How well do first-principles methods describe LiPrGe (P-62m)?

Lattice constant c: calculated: DFT-PBEsol 4.37 Å | lab: 4.373 Å (modified Fe2P type)
Lattice constant a: calculated: DFT-PBEsol 7.105 Å | lab: 7.316 Å (modified Fe2P type)